Within r2SCAN meta-GGA, a freestanding 0.41-nm-thick (11-20)-oriented thin film of Ru (#194) (3-layer slab) (remark: magnetic here, unlike the bulk, perhaps spuriously) is found to have a relaxed interlayer distance between layers 1 and 2 from the top of 1.235 Å and a relaxed interlayer distance between layers 2 and 3 from the top of 1.235 Å. the Σ17(334)[1-10] STGB in fcc Ir was studied in r2SCAN meta-GGA (remark: this method missed its lab check), where its GB energy equals 1.441 J/m2 and its interface excess volume per area equals 0.24 Å. Within r²SCAN on r²SCAN+rVV10 geometries, the reaction Si-C + HBr → Si-Br + H-C of one molecule with one Si-C bond in hydrogenated amorphous silicon carbonitride (SiCN:H) with 39% H (modelled as Si36N22C28H54) (at one 1.89 Å bond picked for a low transition state, with the attacked Si bonded to 1 H, 2 N and 1 C, and the leaving C to 1 H and 3 Si at angles of 99°, 112° and 124° to the bond) (remark: the same calculation in r2SCAN+rVV10 missed its lab check on reaction energies; the glass is a bond-switching model) is found to have an energy of reaction from the separated gas molecule and glass, negative when energetically favored of -0.48 eV. A Ni_i center in rutile SnO2 was studied in HSE06 hybrid DFT (remark: a lower state may be missing; less sure for a partly filled d or f shell; the host's gap may be too narrow; this method missed its lab check), where its (+3/+2) charge transition level above the VBM equals 0.40 eV and its (+3/+2) charge transition level below the CBM equals 2.46 eV. Within transition-state theory on PBE0-D3(BJ), the gas-phase reaction MoCpEt(CO)3 → MoCpH(CO)3 + C2H4 (remark: not checked against measurements) is found to have a log10(k∞/s⁻¹) at 200 °C of -8.2, a log10(k∞/s⁻¹) at 300 °C of -4.3 and a log10(k∞/s⁻¹) at 400 °C of -1.6. Within optB88-vdW//r²SCAN+rVV10, the reaction [C4H12NSi]* + Ru(tmm)(CO)3 → [C4H12NSi]Ru(tmm)(CO)2* + CO (Ru(tmm)(CO)3 = tricarbonyl(trimethylenemethane)ruthenium) at a full inhibitor layer of bis(dimethylamino)dimethylsilane (bound by SiMe2(NMe2)2 + H* → SiC4H12N* + C2H7N; 1.9 per nm²), less one molecule per cell, on disordered RuO2 on Ru(0001) with an OH density of 3.8 nm⁻² (ruthenium native-oxide model) (1.57 nm² supercell) (remark: not checked against measurements; its electronic state is in doubt; one patch of a glass that a learned potential made) is found to have an energy change of reaction from isolated reactants to adsorbed products of 0.62 eV. Interstitial K in monoclinic As2Se3 (P21/c) was studied in r²SCAN+rVV10 (remark: this charge state isn't settled), where its distance between K and its nearest neighbor Se in the +1 charge state equals 2.95 Å and its distance between K and its nearest neighbor Se in the -1 charge state equals 2.84 Å. Within a mean-field microkinetic model on r²SCAN+rVV10//rev-vdW-DF2 (worse than guessing on published processes), two-step thermal ALD of Mo on Mo(321) (first CpMo(CO)2(NO), then N2H4) (doses: 10 Pa for 2 s then 100 Pa for 10 s, with 5 s purges) (remark: this model missed its lab check; every site acts as a step edge in the model; the model has no sink for the precursor's carbon, so any that stays limits growth; saturation is unsure, as dense layers rebuild the surface; self-limited growth, with solid C favoured) is found to have a net Mo loading per cycle at T = 400 °C of 0.50 atoms/nm². A Ga atom (bonded to 4 O; 2.39 Å from the defect) at interstitial H (charge -1; as a hydroxyl; nearest metals Ga at 2.4 Å, In at 2.6 Å, Zn at 2.9 Å, Ga at 3.1 Å and Ga at 3.3 Å) in a-In–Ga–Zn–O with cation ratio In:Ga:Zn = 1:1:2 was studied in r2SCAN meta-GGA (remark: such values missed their lab check; a learned potential made the glass; metals trap two of the electrons, and in HSE06 such forms are almost never as stable as charge +1; includes a lasting rearrangement of the glass; the sign means little, as η is near 1), where its ⁷¹Ga C_Q equals 19.1 MHz and its electric field gradient asymmetry parameter equals 0.93. the gas-phase dissociation AlMe2(NH3)⁺ → AlMe2 + NH3⁺ was studied in ωB97M-V//ωB97X-D3(BJ) (remark: not checked against measurements), where its E_diss at 0 K equals 6.18 eV. Within r²SCAN+rVV10, one Na atom on suspended single-layer 1H-WS2 containing one W vacancy (as adsorbed) (remark: this method missed its lab check) is found to have an out-of-plane distance from the centre plane of the sheet of 3.40 Å. An O atom (bonded to 2 In and 1 Ga; 2.81 Å from the defect) at an O vacancy (charge +2; the missing O was bonded to 2 Ga and 1 Zn; nearest metals Zn at 2.3 Å, Ga at 2.5 Å, Ga at 2.7 Å, In at 3.3 Å and Ga at 3.8 Å) in underdense amorphous InGaZnO4 of density 5.24 g/cm³ was studied in LAK on r²SCAN geometries (remark: such values missed their lab check; a learned potential made the glass; includes a lasting rearrangement of the glass; the sign means little, as η is near 1), where its ¹⁷O quadrupole coupling constant (C_Q) equals -2.77 MHz. GeHI2⁻ formation by gas-phase elimination of atomic H from GeH2I2⁻ was studied in ωB97M-V//ωB97X-D3(BJ) (remark: not checked against measurements), where its E_diss at 0 K equals 1.53 eV. TiBr4 adsorbed on Si-terminated C54 TiSi2(111) with 8.8 × 10¹⁴ atoms/cm² of predeposited Si (surface cell area 1.36 nm²) was studied in rev-vdW-DF2, where its total net Bader charge summed over the adsorbate atoms equals -0.20 e, its adsorption-induced work function change equals 0.52 eV and its highest adsorbate normal-mode frequency (harmonic approximation) equals 338 1/cm. sodium interstitial in amorphous InGaZnO4 (in charge state +1, E_F = (E_VBM + E_CBM)/2, averaged over the most favourable site per cell) was studied in r²SCAN+rVV10 on r²SCAN geometries (remark: not checked against measurements; a learned potential made the glass), where its incorporation energy with respect to bulk Na equals -2.94 eV and its solution energy with a gas-phase Na atom as reference equals -4.07 eV. Within rev-vdW-DF2, the band of the wag of NH2 bonded to Si (mixed with the Si-N stretch of NH2 bonded to Si; 2 modes per cell) at the reacting site after the step N-H* + HfCl4 → N-HfCl3* + HCl on α-cristobalite SiO2(101) with 4.9 NH2 per nm² (1.6 nm² cell) (remark: not checked against measurements; one of several forms of this termination; the product may have lower forms; less sure, as it couples to atoms that were held) is found to have a surface-normal component of the infrared intensity per cell of 11 km/mol. Within transition-state theory on ωB97M-V//r²SCAN+rVV10, the reaction [C5H7O2]* + MoO2Cl2 → Cl* + [C5H7O2]MoO2Cl at a full inhibitor layer of acetylacetone (enol) (bound by Hacac + NH2* → C5H7O2* + NH3; 3.4 per nm²), less one molecule per cell, on a-Si3N4 with 4.3 NH2/nm² and 4.3 NH/nm² (1.16 nm² surface unit cell, gas-phase pressure of 10 Pa) (remark: not checked against measurements; its edge-sharing tetrahedra may be unusually reactive; one patch of a glass that a learned potential made; the slab has a lower form; with estimated vibrations) is found to have a log10 of the first-order rate constant for reaction of the adsorbed species, in s⁻¹, at 400 °C of -7.5. Within HSE06 on r²SCAN+rVV10 geometries, monoclinic ZrO2 (P21/c) alloyed with Si at 12.5% of the metal sites (0 GPa, Zr28Si4O64 quasirandom supercell, single configuration) (remark: not checked against measurements; the monoclinic phase is strongly distorted; a more distorted form of the stress-free monoclinic phase is lower) is found to have a computed energy band gap (counting any defect levels) of 5.51 eV. Within ωB97M-V//r²SCAN+rVV10, H2S/AlN(10-10)-(OH,H) with one OH on every top Al and one H on every top N (molecular adsorption, coverage 1.08 nm⁻²) (remark: not checked against measurements; the surface is metastable, as it has a lower form) is found to have an adsorption energy (negative if bound) of -0.33 eV. C in place of one Rh atom 1.8 Å below the Rh(100) surface (C relaxes off the site) was studied in rev-vdW-DF2, where its vertical offset of C above the highest atoms of the clean substrate equals 0.20 Å, its off-centre displacement of the carbon atom equals 2.03 Å, its r(C–nearest Rh) equals 1.96 Å, its QTAIM charge of C equals -0.45 e and its largest shift in a host atom's position equals 0.05 Å. wurtzite GaN alloyed with La at 8.33% of the cation sites ((0001) growth plane, +2% biaxial strain, one quasi-random Ga44La4N48 simulation cell, free of domain walls) was studied in r2SCAN meta-GGA (remark: not checked against measurements), where its elastic stiffness constant C11 equals 273 GPa, its elastic stiffness constant C12 equals 101 GPa, its elastic stiffness constant C13 equals 91 GPa, its elastic stiffness constant C33 equals 307 GPa and its elastic stiffness constant C44 equals 84 GPa. An O atom (bonded to 4 In and 1 Ga; 3.11 Å from the defect) at an O vacancy holding one H (charge -1; as H on metal; the missing O was bonded to 4 In; nearest metals In at 2.1 Å, In at 2.3 Å, In at 2.3 Å, In at 2.6 Å and Ga at 3.1 Å) in amorphous ternary oxide containing indium and gallium in a mole ratio of 1 to 1 was studied in r2SCAN meta-GGA (remark: not checked against measurements; a learned potential made the glass; it may ionize in a larger cell; metals trap two of the electrons, and in HSE06 such forms are almost never as stable as charge +1; without the cell's charged background, about 0.2 eV higher per unit of positive charge; with the core hole its sign may differ), where its O 1s binding energy shift in the initial-state approximation, relative to the O mean in the pristine film equals -0.42 eV and its initial-state oxygen 1s core-electron binding energy minus that of the same atom without the defect equals -0.10 eV. Within r²SCAN+rVV10//rev-vdW-DF2, the dissociation of adsorbed AlH(CH3)Cl into adsorbed Al(CH3)Cl and H on the Al/Rh-terminated RhAl(110) surface (remark: this method puts whole depositions too far uphill) is found to have a ΔE of reaction with adsorbates at infinite separation of 0.06 eV. Cu on Si's site in Si2N2O (Cmc21) (charge +1, spin 2, about C1 symmetry, nucleus: N with 2 Si at 1.76 Å and 1 Cu at 1.85 Å, 1.85 Å from the atom with the most spin) was studied in r²SCAN on HSE06 geometries, where its ¹⁴N nuclear quadrupole coupling constant equals 2.32 MHz and its Voronoi atomic spin population ρ equals 0.754 electrons. Within optB88-vdW//rev-vdW-DF2, the reaction RuH2(PF3)4(g) + 1/2 [AlCl3]2(g) + 1/2 H2(g) → RuAl(s) + 4 PF3(g) + 3 HCl(g) (remark: this method missed its lab check, putting depositions too far uphill) is found to have a ΔE_rxn (electronic) of 4.74 eV, a reaction free energy at 200 °C with each gas at 1 bar of 0.85 eV, a reaction free energy at 300 °C with each gas at 1 bar of 0.11 eV and a reaction free energy at 400 °C with each gas at 1 bar of -0.63 eV. Within B3LYP-D4/C-PCM, the second intermediate in the aqueous oxidation of the Ge-H bond of GeF3-H by HO2⁻ (3 further explicit waters, etchant at 1 mol/L, multistep oxidation; at this point: adduct) is found to have an interatomic distance r(Ge-H) for the bond to the departing group of 1.524 Å, an interatomic distance between Ge and O in the new bond of 1.837 Å and an angle of the new bond relative to the bond to the leaving group of 127 degrees. Within r²SCAN on r²SCAN+rVV10 geometries, a surface Hf atom (bonded to 6 O, and to 2 O of the adsorbate; 1.6 Å below the adsorbate-free surface's top heavy atom) beside the adsorbed product of the step O-Hf(NEtMe)3* + O3 → O-Hf(NEtMe)2(NMeCHMe-OOOH)* (earlier: Hf(NEtMe)4 binds at O-H and loses NEtMe as HNEtMe) on hydroxylated monoclinic HfO2 (-111) facet with 2.3 terminal OH and 2.3 μ-OH groups per nm² (adsorbed at an areal density of 0.76/nm²) (remark: the product may have lower forms) is found to have a net Bader charge of the hafnium atom in the ground state of 2.67 e and a QTAIM charge of Hf in the presence of the core hole, including the hole's charge of 2.81 e. Interstitial H in wurtzite BeO (P63mc) (charge -1, C3v symmetry, local vibrational mode: the 2nd highest of 2) was studied in r2SCAN meta-GGA, where its H→D isotope shift of the defect's harmonic vibrational frequency equals -456.3 1/cm and its ratio of harmonic wavenumbers before and after replacing the H atom in the defect with deuterium equals 1.371. Within r²SCAN+rVV10, the reaction Si-H + H2 → Si-H + H2 of one molecule with one Si-H bond in amorphous H12Si108 (a-Si:H, 10 at.% H) (at one 1.5 Å bond picked as typical, with the attacked Si bonded to H at 1.50, Si at 2.38, Si at 2.39 and Si at 2.41 Å, and the leaving H to 1 Si, with the molecule beside it, before it reacts) (remark: a learned potential made the glass) is found to have a d(Si–H) between the attacked and leaving atoms of 1.50 Å, a Si···H separation of the attacked centre and the guest molecule's attacking atom of 3.42 Å, a H–H separation between the attacking and transferring atoms of the molecule of 0.75 Å and an interatomic distance from the departing H to the transferring H of 2.15 Å. Within r²SCAN+rVV10, polar Pca2₁ Hf0.5Zr0.5O2 containing Y on 6.25% of cation sites together with compensating O-site vacancies on 1.56% of O sites (-2% biaxially strained (111) film, disorder represented by a single Hf15Zr15Y2O63 SQS, concerted polarization flip along the tetragonal pathway) is found to have a mean anion–cation relative displacement of 0.554 Å and an average dynamical charge per anion along the switching path of -1.97 e. NH3 adsorbed on Cu(100), with half a layer of Cl in fourfold hollows (c(2×2)) (coverage 0.99 per nm², intact) was studied in r²SCAN+rVV10, where its smallest interatomic distance between non-bonded adsorbate N and surface Cl atoms equals 3.38 Å and its largest change in N-H bond length on adsorption equals 0.000 Å. B on O's site in HfSiO4 (I41/amd) was studied in HSE06 hybrid DFT (remark: the host's gap may be too narrow), where its (+1/-1) charge transition level above the VBM equals 4.74 eV, its (+1/-1) charge transition level below the CBM equals 2.47 eV, its (-1/-2) charge transition level above the VBM equals 5.34 eV, its (-1/-2) charge transition level below the CBM equals 1.88 eV, its (-2/-3) charge transition level above the VBM equals 5.74 eV and its (-2/-3) charge transition level below the CBM equals 1.48 eV.